NiMgZn5 in P4/mmm, on the lattice of NiAgZn5 by HSE06 => density of states within about 0.2 eV of the Fermi level 0.299 states/eV per atom
Ag3Al in P-6m2 by PBEsol => elastic constant C13 84.51 GPa, elastic constant C33 192.5 GPa, elastic constant C44 37.36 GPa, Poisson's ratio (Hill average) 0.344, longitudinal speed of sound in a polycrystal 4.321 km/s, transverse speed of sound in a polycrystal 2.108 km/s
diamond (carbon), -1.2% [111] uniaxial strain by DD-r2SCANH => calculated smallest direct gap 7.138 eV; vs measured: unstrained C (diamond, Fd-3m): smallest direct gap = 7.3 eV
ZrCo$_{2}$P$_{2}$ (zirconium cobalt phosphide) in P-3m1 by HSE06 => density of states within about 0.2 eV of the Fermi level 0.460 states/eV per atom